Calculated properties

Calculations on Ba<sub>2</sub>ZnBiAs (space group Cmc2<sub>1</sub>) with r²SCAN+rVV10 yield a mean Bader charge (Ba) of 1.27 e, a mean Bader charge (Zn) of 0.22 e, a mean Bader charge (Bi) of -1.32 e and a mean Bader charge (As) of -1.44 e.
With r²SCAN+rVV10, we obtain for ordered YSb<sub>0.25</sub>As<sub>0.75</sub> (space group Cmmm) a volume of 25.7 Å³ per atom.
With DFT (r2SCAN), we obtain for K<sub>2</sub>Tl<sub>2</sub>CdF<sub>6</sub> (space group C2/m) a calculated least direct gap of 4.01 eV and a calculated band gap with spin-orbit coupling of 3.85 eV.
Calculations on Mn<sub>3</sub>Nb(PO<sub>4</sub>)<sub>6</sub> (space group R3) with r²SCAN+U yield a plasma frequency of 0.33 eV, a rms Fermi velocity of 0.34 ×10⁵ m/s, a resistivity times mean free path of 175 ×10⁻¹⁶ Ω m², a lowest plasma frequency of 0.27 eV, a highest plasma frequency of 0.41 eV and a resistivity times mean free path along best axis of 119 ×10⁻¹⁶ Ω m².